Simulation summary

Calculations on Co2Mg2Pb (P4/mbm) with SevenNet-l3i5 (machine-learned potential) (remark: doubtful: it relaxed to a cell whose proportions differ from the given one's by over 8%) yield a cell volume per atom of 17.0 Å³/atom.